First-principles data

monoclinic HfO2 (P21/c), Sc on Hf's site next to interstitial Cu, charge +1, spin 1/2, about C1 symmetry, nucleus: Hf with 7 O at 2.05 to 2.22 Å and 1 Cu at 2.59 Å, 2.59 Å from the atom with the most spin
functional: r2SCAN on HSE06 geometries
remark: hardly checked against measurements for such a metal; the isotropic part lacks core polarization
isotropic ¹⁷⁷Hf hyperfine coupling a: -5.62 MHz
axial ¹⁷⁷Hf hyperfine coupling b (A∥ = a + 2b): -0.30 MHz